Calculated properties

| Crystal | Symmetry | Method | Mean atomic volume [Å3/atom] |
|---|---|---|---|
| SrMg2Sb2O8 | P-3 | MACE-MPA-0 (machine-learned potential) | 17.9 |
| hafnium vanadium oxide (HfV2O6) | C2/m, No. 12 | MACE-MPA-0 (machine-learned potential) | 14.3 |
| Mg-In-Ga compound Mg6InGa5 | C2/m, No. 12 | GGA-PBEsol | 19.1 |
| Zn2SnSe3S | Cm | SOGGA11 | 28.2 |
| Mg-Hf-In compound MgHf2In3 | Cmmm, No. 65 | GGA-PBEsol | 20.9 |
| Ca2AlGaO5 | P1 | MACE-MPA-0+D3(BJ) (machine-learned potential) | 11.8 |
| nickel palladium selenide (Ni3Pd5Se8) | C2/m, No. 12 | GGA-PBEsol | 16.9 |
| hafnium titanium zirconium oxide (HfTi5Zr2O2) | I4/mmm, No. 139 | GGA-PBEsol | 15.3 |
| Ti-Co-Al compound TiCo2Al3 | P4/mmm, No. 123 | GGA-PBEsol | 12.7 |
| indium lead fluoride (In2PbF4) | I4/mmm, No. 139 | rVV10 | 19.8 |
| Pt-Pd-Co-Ni compound Pt5PdCo5Ni | Cm, No. 8 | GGA-PBEsol | 12.9 |
| Ta-Mn-Ni-Rh compound TaMnNi3Rh3 | Amm2, No. 38 | GGA-PBEsol | 12.7 |